Calculated properties

* cubic SrNiSi (#198), (001)-oriented surface, 9.4 Å slab: HSEsol DOS near EF (about ±0.2 eV) 0.467 states/eV per atom
* ScZnIn2 (Cmcm), (001) surface, 5.0 Å film: r2SCAN (remark: doubtful) DOS near EF (about ±0.2 eV) 0.672 states/eV per atom
* tetragonal Ti₅WCo₄ (#123), (101)-oriented surface, 11.8 Å slab: PBEsol DOS near EF (about ±0.2 eV) 1.236 states/eV per atom
* PdAu₄In, slab cut parallel to the (100) plane, approximately 9 Å thick, indexed in the ordered unit cell, with Ni on the outermost Au sites: HSE06 (remark: doubtful) DOS near EF (about ±0.2 eV) 0.399 states/eV per atom
* tetragonal Fe₄Ni₅ (#139): HISS DOS near EF (about ±0.2 eV) 0.264 states/eV per atom, spin polarization near EF -22.82 %, largest on-site spin moment 3.231 μ_B
* α-ZrSi (Pnma), (110) surface, 6.6 Å film: PBEsol DOS near EF (about ±0.2 eV) 0.471 states/eV per atom
* tetragonal Sc₂TiNbGe₂ (#115), (001)-oriented surface, 22.0 Å slab: PBEsol DOS near EF (about ±0.2 eV) 0.767 states/eV per atom
* hexagonal TaAs (tantalum arsenide) (#194), (101̄0)-oriented surface, 17.3 Å slab: LDA DOS near EF (about ±0.2 eV) 0.563 states/eV per atom
* ZrNb₂Mo₂, slab cut parallel to the (001) plane, approximately 9 Å thick, indexed in the ordered unit cell, with W on the outermost Mo sites: v2-sregTM DOS near EF (about ±0.2 eV) 1.141 states/eV per atom
* AgIn, (100) film, about 13 Å thick (on the ordered crystal's own axes), with Al for the outermost In: HSE12s (remark: doubtful) DOS near EF (about ±0.2 eV) 0.251 states/eV per atom
* orthorhombic CaMgIn (#62), (100)-oriented surface, 7.7 Å slab: r2SCAN DOS near EF (about ±0.2 eV) 0.547 states/eV per atom
* orthorhombic MoPd₂Ge₃ (#26), (010)-oriented surface, 9.3 Å slab: HSE12s DOS near EF (about ±0.2 eV) 0.458 states/eV per atom